First-principles data

Formula & Symmetry & Theory & Formation energy [eV per atom] \\
\hline
tetragonal hafnium germanate (HfGeO4) & I-4m2 & r²SCAN & -2.7 \\